Calculated properties

According to DFT (r2SCAN), an O atom (bonded to 2 In and 1 Zn at 1.91 to 2.11 Å) in amorphous In-Ga-Zn oxide (In:Ga:Zn = 3:1:1) (defect-free, quenched sample 4) (remark: such values missed their lab check; a learned potential made the glass) has a ¹⁷O quadrupolar coupling constant C_Q of 4.17 MHz and an electric field gradient asymmetry parameter of 0.72.